DFT results

formula  symmetry  method  remark  result
HfZrPtTeS5  Cm  r²SCAN+rVV10  -  mass per unit volume 5.963 g/cm3; average nearest-neighbor distance ⟨dNN⟩ 2.484 Å; a 13.66 Å; b-axis length 3.635 Å; c lattice constant 8.942 Å; lattice angle β of the conventional cell 109.2 °
KTlH2Br4  I422, No. 97  DFT (r2SCAN)  -  mass per unit volume 4.200 g/cm3; average nearest-neighbor distance ⟨dNN⟩ 2.138 Å; a 7.415 Å; c lattice constant 8.128 Å; average distance from the Br site to the atoms in its nearest-neighbour shell 1.703 Å
Mn-In compound MnIn  Pm-3m, No. 221  DFT (r2SCAN)  not the ground state  mass per unit volume 7.785 g/cm3; average nearest-neighbor distance ⟨dNN⟩ 2.865 Å; a 3.308 Å; average nearest-neighbor distance at the 8-coordinate In site 2.865 Å
K2TaNb5O16  P1  DFT (r2SCAN)  -  mass per unit volume 5.130 g/cm3; average nearest-neighbor distance ⟨dNN⟩ 1.923 Å; a 5.289 Å; b-axis length 7.775 Å; c lattice constant 7.866 Å; average nearest-neighbor distance at the 6-coordinate K site 2.631 Å